DFT results

When the etch step (*O)3Si(OH) + H2O(g) + H2O(g) → (*O)2Si(OH)2 + *OH + H2O(g) (H2O breaking the Si-O back bond, with a second H2O as the proton's relay) on amorphous SiO2 terminated with free OH groups at 1.4 per nm² (at the Si that starts bonded to O at 1.62, O at 1.63, O at 1.65 and O at 1.66 Å, whose 1.66 Å bond breaks, 1.45 nm² cell) is calculated with HSE06-D3(BJ)//r²SCAN+rVV10 (remark: one patch of a glass that a learned potential made; one site of one small amorphous model; the surface is metastable, as it has a lower form), the calculated thin-slab bandgap (before the etch step, surface states included) is 6.90 eV, the slab valence band maximum (VBM) including surface states, relative to vacuum, before reaction is -8.95 eV, the slab conduction band minimum (CBM) including surface states, relative to vacuum, before reaction is -2.05 eV, the calculated electronic band gap of the thin slab in the transition structure, with surface states included is 6.40 eV, the calculated HOMO–LUMO gap of the thin slab after the step (including surface states, any gaseous product removed) is 7.10 eV and the slab HOMO energy vs. vacuum after reaction, with any gas-phase product removed is -8.98 eV.